Computed values

PET-OMat-S (machine-learned potential) predicts that the (110) face of WGeSi [I4mm, No. 107] (d_slab = 6.9 Å) has a surface energy of 1.74 J/m².
DFT-r2SCAN gives the (11-20) surface of NiAgIn [P3m1] (6.6 Å film) a work function of 4.48 eV.